First-principles data

| Compound | System | Functional | Remark | Result |
|---|---|---|---|---|
| bare NiSi(010), in the setting Pnma, whose b is the shortest axis | surface Ni atom (bonded to 6 Si, and to Co of the adsorbate; 1.4 Å below the adsorbate-free surface's top heavy atom) beside intact adsorbed CoCp(CO)2, coverage 0.89 per nm² | RPBE ΔSCF on r²SCAN+rVV10 geometries | its lab check passed, but had no case like this; the thin slab distorts; the surface is metastable, as it has a lower form; partly dissociated, with a bond stretched by over 18%; a bond of the surface opens | Ni 2p3/2 CLS relative to the substrate component -0.27 eV |
| glassy InGaZnO₄ | Zn atom (bonded to 3 O; to 4 O without the defect; 2.60 Å from the defect) at an O vacancy (charge 0; the missing O was bonded to 1 Ga and 3 Zn; nearest metals Ga at 1.5 Å, Zn at 1.5 Å, Zn at 2.6 Å, Zn at 2.7 Å and Ga at 3.6 Å) | HSE06 on r²SCAN geometries | such values missed their lab check; a learned potential made the glass | ⁶⁷Zn quadrupolar coupling constant C_Q 47.2 MHz |